Simulation summary

According to r²SCAN+rVV10, Fd-3m Ca2Ta2O7(110) on Fd-3m La2Zr2O7(110) has a work of interfacial separation of 3.06 J m-2, a shortest distance across the interface of 1.97 angstrom and an interface dipole potential step ΔV of 1.32 eV.
According to r²SCAN with HSE06 band edges, a Dy/BeTe (001) Schottky contact (remark: this method failed a lab check: a barrier's change between two contacts on one III–V crystal; this method failed a lab check: a barrier's change between two nitrides or other such compounds on Si or Ge; 4f levels left out) has a φBn of 0.854 eV and a φBp of 1.55 eV.
At the r²SCAN+rVV10 with HSE06 band edges level, cubic HfO₂ (111) grown on AlN (0001)A shows a VBO (HfO₂ relative to AlN) of -0.970 eV and a CBO (HfO₂ relative to AlN) of -1.18 eV.
At the r²SCAN+rVV10 level, a DyH₂ (110)/InGa₃N₄ (010) [wurtzite (11-20)] stack shows a shortest distance across the interface of 1.71 angstrom and an interface dipole potential step ΔV of -2.17 eV.
According to r²SCAN+rVV10 with HSE06 band edges, Pm-3m TmTl(111) on I-42d CuPN2(100) (remark: this method failed a lab check: a barrier's change between two metals on one substrate; 4f levels left out) has a φBn of 2.11 eV and a φBp of 1.18 eV.
According to HSE06 + spin-orbit coupling, Zn0.4375Cd0.5625Se/Zn0.375Cd0.0625Mg0.5625S0.625Se0.375 on InP(001) has a CBO (Zn₀.₃₇₅Cd₀.₀₆₂₅Mg₀.₅₆₂₅S₀.₆₂₅Se₀.₃₇₅ relative to Zn₀.₄₃₇₅Cd₀.₅₆₂₅Se) of 0.791 eV, a VBO (Zn₀.₄₃₇₅Cd₀.₅₆₂₅Se relative to Zn₀.₃₇₅Cd₀.₀₆₂₅Mg₀.₅₆₂₅S₀.₆₂₅Se₀.₃₇₅) of 0.609 eV, a calculated energy gap of Zn₀.₄₃₇₅Cd₀.₅₆₂₅Se of 1.68 eV and a calculated energy gap of Zn₀.₃₇₅Cd₀.₀₆₂₅Mg₀.₅₆₂₅S₀.₆₂₅Se₀.₃₇₅ of 3.08 eV.
At the r²SCAN+rVV10 with HSE06 band edges level, the Ag (111)/Na₃P (0001) interface (remark: this method failed a lab check: a barrier's change between two metals on one substrate) shows a φBn of -0.0272 eV and a φBp of 1.18 eV.
At the r²SCAN+rVV10 with HSE06 band edges level, the TiSi₂ (010) (Fddd)/ZnSnF₆ (01-12) interface (remark: this method failed a lab check: a barrier's change between two metals on one substrate) shows a φBn of 1.10 eV and a φBp of 5.23 eV.
According to r²SCAN+rVV10 with HSE06 band edges, Ta₃N₅ (110) grown on MoSe₂ (0001) has a VBO (Ta₃N₅ relative to MoSe₂) of -0.492 eV and a CBO (Ta₃N₅ relative to MoSe₂) of 0.342 eV.
According to DFT (r2SCAN), Sc6SiS4 (space group Cmcm) (remark: the magnetic order is undecided) has a magnetic moment per atom of 0.0 μB per atom.
According to r²SCAN+rVV10 with HSE06 band edges, Lu₂WO₆ (101) grown on KAlF₄ (001) has a VBO (Lu₂WO₆ relative to KAlF₄) of 0.0226 eV and a CBO (Lu₂WO₆ relative to KAlF₄) of -4.93 eV.
According to r²SCAN+rVV10, an Ag (110)/Mo₃Al₂C (110) stack has a work of interfacial separation of 2.80 J m-2, a shortest distance across the interface of 2.57 angstrom and a contact potential difference Φ(Ag) − Φ(Mo₃Al₂C) of 0.0652 eV.
According to r²SCAN+rVV10, a BeO (11-20)/Cs₂O (0001) stack has a work of interfacial separation of 0.230 J m-2, a shortest distance across the interface of 3.33 angstrom and an interface dipole potential step ΔV of 0.288 eV.
At the r²SCAN+rVV10 level, the Td-WTe₂/single-layer Bi₂Se₃ contact shows an unrelaxed work of separation W_sep of 0.268 J m-2, an interfacial spacing of 3.21 angstrom, a work function Φ of the contact of 4.74 eV and a change in vacuum level upon adsorption of the 2D material of 0.199 eV.
According to r²SCAN+rVV10 with HSE06 band edges, the RuAl (100)/KNdTe₂ (10-14) interface (remark: this method failed a lab check: a barrier's change between two metals on one substrate; 4f levels left out) has a φBn of 0.306 eV and a φBp of 1.28 eV.
At the r²SCAN+rVV10 level, Immm Rb2PtS2(001) on I-42d CuGaS2(110) shows a work of interfacial separation of 0.345 J m-2, a shortest distance across the interface of 3.23 angstrom and an interface dipole potential step ΔV of -2.22 eV.
At the r²SCAN+rVV10 level, a Pt (100)/Pt₂Si (101) stack, coincidence cell 3 shows a work of interfacial separation of 3.41 J m-2, a shortest distance across the interface of 2.42 angstrom and a contact potential difference Φ(Pt) − Φ(Pt₂Si) of 0.748 eV.
At the r²SCAN+rVV10 with HSE06 band edges level, P-43n Ag3PO4(110) on F-43m AlSb(110) shows a VBO (Ag₃PO₄ relative to AlSb) of -1.26 eV and a CBO (Ag₃PO₄ relative to AlSb) of -1.05 eV.
According to r²SCAN+rVV10, a TiN (100)/Ir (100) stack has a work of interfacial separation of 3.23 J m-2, a shortest distance across the interface of 2.15 angstrom and a contact potential difference Φ(TiN) − Φ(Ir) of -2.91 eV.
According to r²SCAN+rVV10, Pnma Sr2Sn(100) on Pbca HfO2(010) has a shortest distance across the interface of 2.39 angstrom.
According to r²SCAN+rVV10, a TiSb₂ (101)/Ca (111) stack, coincidence cell 4 has a work of interfacial separation of 2.06 J m-2, a shortest distance across the interface of 2.96 angstrom and a contact potential difference Φ(TiSb₂) − Φ(Ca) of 1.24 eV.
At the r²SCAN+rVV10 level, an Ag (111)/RbSmSe₂ (10-14) stack, coincidence cell 2 shows a shortest distance across the interface of 2.78 angstrom and an interface dipole potential step ΔV of 1.46 eV.
According to r²SCAN+rVV10 with HSE06 band edges, P-3m1 La2O3(0001) on I-42d ZnCN2(110) has a VBO (La₂O₃ relative to ZnCN₂) of -0.0294 eV and a CBO (La₂O₃ relative to ZnCN₂) of 0.325 eV.
At the r²SCAN+rVV10 level, a ZrGe₂ (010)/SrMoO₄ (001) stack shows a shortest distance across the interface of 2.06 angstrom and an interface dipole potential step ΔV of 0.176 eV.
According to r²SCAN with HSE06 band edges, the Tl₃Lu/ZrO₂ interface (remark: a learned potential made the glass; doubtful) has a φBp of 4.29 eV.
At the r²SCAN+rVV10 level, a MoP₂ (021)/Cr₅B₃ (101) stack, coincidence cell 4 shows a work of interfacial separation of 3.81 J m-2, a shortest distance across the interface of 2.10 angstrom and a contact potential difference Φ(MoP₂) − Φ(Cr₅B₃) of 0.263 eV.
At the r²SCAN+rVV10 with HSE06 band edges level, Pnna BiTaO4(010) on P-3m1 MgBe2N2(0001) shows a VBO (BiTaO₄ relative to MgBe₂N₂) of -2.00 eV and a CBO (BiTaO₄ relative to MgBe₂N₂) of -3.22 eV.
According to r²SCAN+rVV10, R-3m PtCoO2(0001) on P63/mmc Zr(0001) has a work of interfacial separation of 7.15 J m-2, a shortest distance across the interface of 2.50 angstrom and a contact potential difference Φ(PtCoO₂) − Φ(Zr) of 0.926 eV.
According to r²SCAN+rVV10, a TiN (100)/SrBi₂O₄ (100) stack has a shortest distance across the interface of 2.16 angstrom and an interface dipole potential step ΔV of 0.764 eV.
According to DFT (r2SCAN), VGe2 on Si(110) has an areal energy density of the interface of 0.806 J m-2.
According to DFT (r2SCAN), Ta3Mo on amorphous ZrO2 (remark: a learned potential made the glass; this method failed a lab check: effective work function on HfO₂) has an effective work function (EWF) of 4.00 eV.
According to r²SCAN+rVV10 with HSE06 band edges, the Ag (100)/RbMnF₃ (100) interface (remark: this method failed a lab check: a barrier's change between two metals on one substrate) has a φBn of 3.01 eV and a φBp of 2.47 eV.